With r2SCAN+U, we obtain for NaCrVO₄ (Cmc2₁) a cell volume per atom of 9.9 Å³ per atom. Calculations on KHP₂O₆ (P1) with r²SCAN yield an E_form of -2.17 eV per atom.